Simulation summary

crystal  space group  system  experiment  functional  work function [eV]
TaN  -  (10-10) film, about 7 Å thick, with Nb for the outermost Ta  -  r²SCAN+SOC  4.17
ThRu2Ge2  I4/mmm  (100) surface, 6.4 Å film  -  PBEsol  4.21
BaMnAu2 intermetallic  P4/mmm  (110) facet, 7.3 Å film  -  RPBE  2.38
NiAs-type NiBi  -  (10-10) facet, 10.7 Å film  -  LDA  4.27
NiMg intermetallic  Pm-3m  (110) facet, 6.4 Å film  -  r²SCAN+rVV10  4.22
hcp Zn  P6_3/mmc  (0001) facet, 12.3 Å film  work function = 4.26 eV ((0001) face, photoelectric)  PBE+D3(BJ)  4.02
WTe2  -  sheet  -  PBE  4.34
TiSi2-type TiGe2  -  (010) facet, 10.8 Å film  -  optB88-vdW  4.68
pyrite-type CuSe2  -  (001) facet, 9.1 Å film  -  LDA  5.19
fluorite-type Al2Cu  -  (111) facet, 9.9 Å film  -  r2SCAN  4.23
barium nickel phosphide (BaNi2P2)  I4/mmm  (101) facet, 3.8 Å film  -  PBE  4.35
zirconium molybdenum iridium silicide (ZrMoIr2Si2)  Pmc2_1  (010) facet, 14.5 Å film  -  PBEsol  3.90